Computed values

According to optB88-vdW, In$_{2}$Cu$_{3}$Ag$_{3}$ [Pmm2, #25] has an E$_{f}$ of 0.21 eV atom⁻¹. According to PBE, ScBSO$_{2}$ [Cc, #9] has an E$_{f}$ of -2.33 eV atom⁻¹. At the PET-OMAD-S+D3(BJ) (machine-learned potential) level, BiSbS$_{3}$ [Cm, #8] shows an E$_{f}$ of -0.41 eV atom⁻¹. At the PBE level, PbHgNi$_{2}$ [P$\bar{6}$m2, #187] shows an E$_{f}$ of 0.08 eV atom⁻¹. According to r²SCAN, ordered Si$_{0.5}$Ge$_{0.5}$ [Iba2, #45] (remark: doubtful: it includes the strain energy of another functional's geometry) has an E$_{f}$ of 0.20 eV atom⁻¹. According to r²SCAN, ordered Cd$_{0.75}$Zn$_{0.25}$Te [Amm2, #38] has an E$_{f}$ of -0.55 eV atom⁻¹. According to RPBE, Ba3C [P63/mcm] (remark: doubtful: it includes the strain energy of another functional's geometry) has an E$_{f}$ of 0.33 eV atom⁻¹. At the SevenNet-0 (machine-learned potential) level, SnSiO4 [I41/amd] shows an E$_{f}$ of -2.12 eV atom⁻¹. At the PBEsol level, MgZnSSe [P3m1] shows an E$_{f}$ of -1.00 eV atom⁻¹. At the r²SCAN level, Ti$_{2}$WNbO$_{8}$ [Immm, #71] shows an E$_{f}$ of -2.87 eV atom⁻¹. At the r²SCAN level, CdI2-type titanium ditelluride (remark: doubtful: it includes the strain energy of another functional's geometry) shows an E$_{f}$ of -0.83 eV atom⁻¹. Experiment gives it a formation enthalpy of -50.9 kcal/mol. According to LDA, RuNiSi2 [Pmn21] (remark: doubtful: it includes the strain energy of another functional's geometry) has an E$_{f}$ of -0.61 eV atom⁻¹.